Simulation summary

According to PET-OMat-S+D3(BJ) (machine-learned potential), Na4Ag4SeSTe2 in I4mm (+1.2% biaxial strain in the (001) plane) has a ΔE vs. the undeformed cell of 1.257 meV per atom and an average in-plane stress (σ_xx + σ_yy)/2 (tensile > 0) of 0.693 GPa.